lanthanum ruthenium boride (La3Ru8B6) (Fmmm), r2SCAN-relaxed structure, a < b < c by r2SCAN -> mean Fermi velocity 2.88 ×10⁵ m/s
Si(111):H (1 H per top Si), etch step (*Si)GeHCl2 → *SiH + GeCl2(g) (GeCl2 leaving), supercell cross-section 1.15 nm² by RPBE//r2SCAN+rVV10 (remark: r2SCAN+rVV10 missed its lab check on desorption) -> reaction energy (to the separated products) 0.06 eV, desorption energy of the gaseous product -0.09 eV